Computed values

| Compound | Space group | System | Functional | Hf-site substitutional solution enthalpy of Sr [eV] | Heat of solution of strontium on the hafnium sublattice at the solubility limit [eV] | ΔV per Sr-for-Hf substitution [Å3] |
|---|---|---|---|---|---|---|
| rhombohedral Hf$_8$C$_4$N | No. 166 | dilute Sr impurity | r2SCAN meta-GGA | 3.09 | 3.09 | 10.2 |